Crystal; Symmetry; System; Theory; Remark; Mean density of states in a window of roughly ±0.2 eV centred on EF [states/eV per atom]
GeNdSc (001); I4/mmm; 7.9 Å thick layer; DFT (PBEsol); doubtful: the average over energy may be far from the value at the Fermi level itself, and can even change the other way; 2.433